Calculated properties

When an O vacancy with added 2 H near the interface of SiO2 on the polar faces of 4H-SiC (d = 0.7 Å into a-SiO<sub>2</sub> from interface 2, 4H-SiC(000-1) C face / a-SiO<sub>2</sub>) is calculated with DFT-HSE06 (remark: one site in one model; one charge is only metastable; the passivant doesn't stay bonded at the defect; its depth differs with its charge; this method missed its lab check), the E(+2/0) − E<sub>V</sub> in terms of the 4H-SiC valence band edge is -0.59 eV and the E(+1/0) − E<sub>V</sub> in terms of the 4H-SiC valence band edge is -2.85 eV.